At the r2SCAN level, a C interstitial (C_i) in tetragonal Ca2Pd8As [P4/mmm, #123] shows a binding energy of one added C atom of 0.03 eV, a volume that one added C atom takes up of 5.3 Å³ and a change of the cell's net moment with one C atom added of 0.00 μB.